Simulation summary

Compound	Symmetry	Functional	Remark	ΔE_mix vs. Fm-3m Rh and Fm-3m Ru [meV/atom]
RuRh	P4/mmm	DFT-HSE06	doubtful: it includes the strain energy of another functional's geometry	5.101